First-principles data

TaSbSe4 (C2/m), 121Sb Mössbauer spectrum by r²SCAN+rVV10 -> chemical isomer shift of antimony with respect to InSb -5.76 mm/s, Sb quadrupole coupling constant -2.39 mm/s, Vzz(Sb) 5.46 ×10²¹ V/m², asymmetry parameter η of the Sb EFG tensor 0.17
monoclinic AgBaSbSe3 (C2/c, No. 15), Mössbauer signal from 121Sb nuclei by r²SCAN+rVV10 -> chemical isomer shift of antimony with respect to InSb -3.56 mm/s, Sb quadrupole coupling constant 9.81 mm/s, Vzz(Sb) -22.4 ×10²¹ V/m², asymmetry parameter η of the Sb EFG tensor 0.23
cubic FeVSb, Mössbauer signal from 121Sb nuclei by r2SCAN meta-GGA -> chemical isomer shift of antimony with respect to InSb 2.99 mm/s, Sb quadrupole coupling constant 0.00 mm/s
Ga2SnSb (I-42d), 121Sb Mössbauer spectrum by r²SCAN+rVV10 -> chemical isomer shift of antimony with respect to InSb 0.11 mm/s, Sb quadrupole coupling constant -0.34 mm/s, Vzz(Sb) 0.78 ×10²¹ V/m², asymmetry parameter η of the Sb EFG tensor 0.00
monoclinic Pt3Pd2Sb2 (C2/m, No. 12), Mössbauer signal from 121Sb nuclei by r2SCAN meta-GGA -> chemical isomer shift of antimony with respect to InSb 1.10 mm/s, Sb quadrupole coupling constant 1.20 mm/s, Vzz(Sb) -2.74 ×10²¹ V/m², asymmetry parameter η of the Sb EFG tensor 0.45
monoclinic CdSbS2Br (C2/m, No. 12), Mössbauer signal from 121Sb nuclei by r2SCAN meta-GGA -> chemical isomer shift of antimony with respect to InSb -6.42 mm/s, Sb quadrupole coupling constant 10.27 mm/s, Vzz(Sb) -23.4 ×10²¹ V/m², asymmetry parameter η of the Sb EFG tensor 0.09
orthorhombic Ta2HfSb (Cmcm, No. 63), Mössbauer signal from 121Sb nuclei by r2SCAN meta-GGA -> chemical isomer shift of antimony with respect to InSb 2.57 mm/s, Sb quadrupole coupling constant -1.27 mm/s, Vzz(Sb) 2.90 ×10²¹ V/m², asymmetry parameter η of the Sb EFG tensor 0.24
trigonal CaSbAsO6 (P-31c, No. 163), Mössbauer signal from 121Sb nuclei by r2SCAN meta-GGA -> chemical isomer shift of antimony with respect to InSb 7.95 mm/s, Sb quadrupole coupling constant -2.57 mm/s, Vzz(Sb) 5.86 ×10²¹ V/m², asymmetry parameter η of the Sb EFG tensor 0.00
triclinic Ni3Mn2SbP6O24 (P1, No. 1), Mössbauer signal from 121Sb nuclei by r2SCAN meta-GGA -> chemical isomer shift of antimony with respect to InSb 9.16 mm/s, Sb quadrupole coupling constant 2.44 mm/s, Vzz(Sb) -5.56 ×10²¹ V/m², asymmetry parameter η of the Sb EFG tensor 0.42
La4RhSb (C2/c), 121Sb Mössbauer spectrum by r2SCAN meta-GGA -> chemical isomer shift of antimony with respect to InSb 1.21 mm/s, Sb quadrupole coupling constant -4.38 mm/s, Vzz(Sb) 9.98 ×10²¹ V/m², asymmetry parameter η of the Sb EFG tensor 0.01
orthorhombic ZnCaSrSbAs (Cmc21, No. 36), Mössbauer signal from 121Sb nuclei by r²SCAN+rVV10 -> chemical isomer shift of antimony with respect to InSb 1.38 mm/s, Sb quadrupole coupling constant 6.53 mm/s, Vzz(Sb) -14.9 ×10²¹ V/m², asymmetry parameter η of the Sb EFG tensor 0.27
monoclinic Cu2BaSb2 (C2/m, No. 12), Mössbauer signal from 121Sb nuclei by r2SCAN meta-GGA -> chemical isomer shift of antimony with respect to InSb 0.14 mm/s, Sb quadrupole coupling constant -11.42 mm/s, Vzz(Sb) 26.1 ×10²¹ V/m², asymmetry parameter η of the Sb EFG tensor 0.24
Pd7AgSb2 (I4/mmm), 121Sb Mössbauer spectrum by r2SCAN meta-GGA -> chemical isomer shift of antimony with respect to InSb 1.41 mm/s, Sb quadrupole coupling constant 3.49 mm/s, Vzz(Sb) -7.96 ×10²¹ V/m², asymmetry parameter η of the Sb EFG tensor 0.00
cubic Sc6CSb2 (Fm-3m, No. 225), Mössbauer signal from 121Sb nuclei by r2SCAN meta-GGA -> chemical isomer shift of antimony with respect to InSb 2.21 mm/s, Sb quadrupole coupling constant 0.00 mm/s
tetragonal Al4Au3La2Sb (P-4m2, No. 115), Mössbauer signal from 121Sb nuclei by r2SCAN meta-GGA -> chemical isomer shift of antimony with respect to InSb -0.31 mm/s, Sb quadrupole coupling constant 7.48 mm/s, Vzz(Sb) -17.1 ×10²¹ V/m², asymmetry parameter η of the Sb EFG tensor 0.00
triclinic C16H10AgF6N4O2Sb (P-1, No. 2), Mössbauer signal from 121Sb nuclei by r²SCAN+rVV10 -> chemical isomer shift of antimony with respect to InSb 9.88 mm/s, Sb quadrupole coupling constant -0.55 mm/s, Vzz(Sb) 1.25 ×10²¹ V/m², asymmetry parameter η of the Sb EFG tensor 0.43